Calculated properties

According to LAK on r2SCAN geometries, an O atom (bonded to 3 Ga; 2.59 Å from the defect) at interstitial H (charge -1; as H on metal; nearest metals Zn at 1.7 Å, Ga at 1.7 Å, Zn at 2.5 Å, Ga at 2.9 Å and Ga at 3.1 Å) in amorphous Ga-Zn oxide (Ga:Zn = 5:1) (remark: such values missed their lab check; a learned potential made the glass; usually not the lowest form at this charge) has a ¹⁷O quadrupolar coupling constant C_Q of 4.29 MHz.

At the LAK on r2SCAN geometries level, an O atom (bonded to 2 In, 1 Ga and 1 Zn; 3.97 Å from the defect) at interstitial H (charge -1; as a hydroxyl; nearest metals Ga at 2.4 Å, In at 2.5 Å, In at 2.8 Å, In at 3.0 Å and In at 3.6 Å) in amorphous In-Ga-Zn oxide (In:Ga:Zn = 3:2:1) (remark: such values missed their lab check; a learned potential made the glass; it may ionize in a larger cell; metals trap two of the electrons, and in HSE06 such forms are almost never as stable as charge +1) shows a ¹⁷O quadrupolar coupling constant C_Q of -3.20 MHz.

According to HSE06 on r2SCAN geometries, an O atom (neighbours Zn at 2.01 Å (which has 3 O), In at 2.05 Å (6 O), Zn at 2.09 Å (4 O), In at 2.18 Å (6 O); 2.76 Å from the defect) at an O vacancy (charge 0; the missing O was bonded to 1 In and 2 Zn; nearest metals Zn at 1.6 Å, Zn at 1.6 Å, In at 1.8 Å, In at 3.1 Å and In at 3.6 Å) in amorphous In-Zn-O with In:Zn = 5:1 (remark: such values missed their lab check; a learned potential made the glass) has a ¹⁷O quadrupolar coupling constant C_Q of 3.14 MHz and an electric-field-gradient (EFG) asymmetry η of 0.80.

At the LAK on r2SCAN geometries level, an O atom (bonded to 2 Ga and 1 Zn at 1.80 to 2.01 Å) in amorphous Ga-Zn-O with Ga:Zn = 2:1 (defect-free, quenched sample 3) (remark: such values missed their lab check; a learned potential made the glass) shows a ¹⁷O quadrupolar coupling constant C_Q of 4.25 MHz.

According to r²SCAN, an O atom (bonded to 1 In, 2 Ga and 1 Zn; 2.70 Å from the defect) at an O vacancy with one H 6.0 Å away (charge -1; as H on metal; the missing O was bonded to 1 In and 2 Ga; the metals nearest to the vacant site are In at 2.0 Å, Zn at 2.3 Å, Ga at 2.5 Å, Ga at 3.0 Å and In at 3.1 Å) in amorphous indium gallium zinc oxide with an atomic ratio of In:Ga:Zn = 2:3:1 (remark: such values missed their lab check; a learned potential made the glass; it may ionize in a larger cell; metals trap two of the electrons, and in HSE06 such forms are almost never as stable as charge +1) has a ¹⁷O quadrupolar coupling constant C_Q of 1.77 MHz and an electric-field-gradient (EFG) asymmetry η of 0.68.

According to LAK on r2SCAN geometries, an O atom (bonded to 1 In and 3 Zn at 1.99 to 2.11 Å) in amorphous In-Zn-O with In:Zn = 1:2 (defect-free, quenched sample 4) (remark: such values missed their lab check; a learned potential made the glass; the sign means little, as η is near 1) has a ¹⁷O quadrupolar coupling constant C_Q of 2.49 MHz.

According to HSE06 on r2SCAN geometries, an O atom (bonded to 3 In and 1 Ga; 3.20 Å from the defect) at an O vacancy (charge 0; the missing O was bonded to 2 In and 1 Ga; nearest metals In at 1.9 Å, In at 2.1 Å, Ga at 2.2 Å, In at 3.6 Å and In at 3.6 Å) in amorphous In-Ga oxide (In:Ga = 2:1) (remark: such values missed their lab check; a learned potential made the glass; it may ionize in a larger cell) has a ¹⁷O quadrupolar coupling constant C_Q of 2.05 MHz.

At the r2SCAN with semicore states level, an O atom (bonded to 1 Ga and 3 Zn at 1.80 to 2.22 Å) in amorphous Ga-Zn oxide (Ga:Zn = 1:1) (defect-free, quenched sample 5) (remark: such values missed their lab check; a learned potential made the glass) shows a ¹⁷O quadrupolar coupling constant C_Q of -3.18 MHz.

According to HSE06 on r2SCAN geometries, an O atom (neighbours Ga at 1.80 Å (which has 4 O), Ga at 1.83 Å (4 O); 2.56 Å from the defect) at interstitial H (charge -1; as H on metal; nearest metals Ga at 1.7 Å, Zn at 1.9 Å, Ga at 2.5 Å, Ga at 2.6 Å and Ga at 3.2 Å) in amorphous indium gallium zinc oxide with an atomic ratio of In:Ga:Zn = 1:4:1 (remark: such values missed their lab check; a learned potential made the glass; usually not the lowest form at this charge) has a ¹⁷O quadrupolar coupling constant C_Q of -6.52 MHz and an electric-field-gradient (EFG) asymmetry η of 0.39.

At the r2SCAN with semicore states level, an O atom (bonded to 1 In and 3 Zn at 1.95 to 2.21 Å) in amorphous In-Zn oxide (In:Zn = 1:5) (defect-free, quenched sample 4) (remark: such values missed their lab check; a learned potential made the glass) shows a ¹⁷O quadrupolar coupling constant C_Q of 2.77 MHz.

According to HSE06 on r2SCAN geometries, an O atom (bonded to 1 In, 1 Ga and 1 Zn; 3.98 Å from the defect) at an O vacancy with one H 4.0 Å away (charge -1; as H on metal; the missing O was bonded to 1 In, 1 Ga and 1 Zn; the metals nearest to the vacant site are Ga at 1.4 Å, In at 1.7 Å, Zn at 2.2 Å, Zn at 3.3 Å and In at 3.5 Å) in amorphous InGaZnO4 (a-InGaZnO4) (remark: such values missed their lab check; a learned potential made the glass; metals trap two of the electrons, and in HSE06 such forms are almost never as stable as charge +1) has a ¹⁷O quadrupolar coupling constant C_Q of 5.95 MHz.

According to HSE06 on r2SCAN geometries, an O atom (bonded to 2 In and 1 Ga; 3.76 Å from the defect) at interstitial H (charge +1; as a hydroxyl; nearest metals Ga at 2.4 Å, Ga at 2.5 Å, Ga at 2.6 Å, In at 2.8 Å and Ga at 2.8 Å) in amorphous In-Ga-O with In:Ga = 1:5 (remark: such values missed their lab check; a learned potential made the glass) has a ¹⁷O quadrupolar coupling constant C_Q of 5.96 MHz.

At the LAK on r2SCAN geometries level, an O atom (bonded to 1 In and 3 Ga; to 1 In and 2 Ga without the defect; 2.99 Å from the defect) at an O vacancy holding two H (charge 0; as two H on metals; the missing O was bonded to 3 Ga; nearest metals Ga at 1.9 Å, Ga at 2.3 Å, Ga at 2.4 Å, Ga at 2.9 Å and Ga at 3.0 Å) in amorphous In-Ga-O with In:Ga = 1:2 (remark: such values missed their lab check; a learned potential made the glass) shows a ¹⁷O quadrupolar coupling constant C_Q of 3.28 MHz.

At the HSE06 on r2SCAN geometries level, an O atom (bonded to 1 In and 2 Zn; to 1 In and 3 Zn without the defect; 3.12 Å from the defect) at an O vacancy holding one H (charge -1; as H on metal; the missing O was bonded to 3 In and 1 Zn; nearest metals In at 2.0 Å, Zn at 2.4 Å, In at 2.4 Å, In at 2.5 Å and Zn at 2.9 Å) in amorphous indium gallium zinc oxide with an atomic ratio of In:Ga:Zn = 2:1:3 (remark: such values missed their lab check; a learned potential made the glass; metals trap two of the electrons, and in HSE06 such forms are almost never as stable as charge +1; includes a lasting rearrangement of the glass) shows a ¹⁷O quadrupolar coupling constant C_Q of -3.72 MHz.

According to LAK on r2SCAN geometries, an O atom (bonded to 3 Ga at 1.84 to 1.99 Å) (the lower in coupling of 2 such) in amorphous Ga2O3 (a-Ga2O3) (defect-free, quenched sample 8) (remark: such values missed their lab check; a learned potential made the glass) has a ¹⁷O quadrupolar coupling constant C_Q of 4.75 MHz.

At the r²SCAN level, an O atom (bonded to 1 In and 2 Ga; 3.27 Å from the defect) at an O vacancy (charge +2; the missing O was bonded to 2 In and 1 Ga; nearest metals In at 2.1 Å, In at 2.7 Å, Ga at 3.0 Å, Ga at 3.0 Å and Ga at 3.2 Å) in amorphous In-Ga oxide (In:Ga = 1:1) (remark: such values missed their lab check; a learned potential made the glass; includes a lasting rearrangement of the glass) shows a ¹⁷O quadrupolar coupling constant C_Q of 6.29 MHz and an electric-field-gradient (EFG) asymmetry η of 0.32.

At the HSE06 on r2SCAN geometries level, an O atom (bonded to 3 In; 2.91 Å from the defect) at interstitial H (charge -1; as H on metal; nearest metals Zn at 1.7 Å, In at 1.9 Å, In at 2.7 Å, In at 3.1 Å and In at 3.2 Å) in amorphous In-Zn-O with In:Zn = 2:1 (remark: such values missed their lab check; a learned potential made the glass; usually not the lowest form at this charge) shows a ¹⁷O quadrupolar coupling constant C_Q of 4.52 MHz.

At the HSE06 on r2SCAN geometries level, an O atom (bonded to 4 In; 2.99 Å from the defect) at an O vacancy (charge +2; the missing O was bonded to 3 In; nearest metals In at 2.4 Å, In at 2.5 Å, In at 3.0 Å, Zn at 3.1 Å and In at 3.2 Å) in amorphous indium gallium zinc oxide with an atomic ratio of In:Ga:Zn = 3:1:1 (remark: such values missed their lab check; a learned potential made the glass) shows a ¹⁷O quadrupolar coupling constant C_Q of -3.51 MHz.

According to r2SCAN with semicore states, an O atom (bonded to 1 In and 3 Zn at 1.95 to 2.14 Å) in amorphous In-Zn oxide (In:Zn = 1:3) (defect-free, quenched sample 7) (remark: such values missed their lab check; a learned potential made the glass) has a ¹⁷O quadrupolar coupling constant C_Q of 1.70 MHz.

At the LAK on r2SCAN geometries level, an O atom (bonded to 1 Ga and 3 Zn; 3.29 Å from the defect) at an O vacancy holding one H (charge -1; as H on metal; the missing O was bonded to 1 Ga and 3 Zn; nearest metals Zn at 1.9 Å, Zn at 2.0 Å, Ga at 2.1 Å, Zn at 2.7 Å and Ga at 2.8 Å) in amorphous indium gallium zinc oxide with an atomic ratio of In:Ga:Zn = 1:3:6 (remark: such values missed their lab check; a learned potential made the glass; metals trap two of the electrons, and in HSE06 such forms are almost never as stable as charge +1) shows a ¹⁷O quadrupolar coupling constant C_Q of 2.29 MHz.

At the HSE06 on r2SCAN geometries level, an O atom (bonded to 3 In; 3.45 Å from the defect) at interstitial H (charge -1; as a hydroxyl; nearest metals Ga at 2.3 Å, Ga at 2.4 Å, In at 2.8 Å, In at 3.0 Å and In at 3.1 Å) in amorphous In-Ga-O with In:Ga = 3:1 (remark: such values missed their lab check; a learned potential made the glass; it may ionize in a larger cell; metals trap two of the electrons, and in HSE06 such forms are almost never as stable as charge +1) shows a ¹⁷O quadrupolar coupling constant C_Q of 5.37 MHz.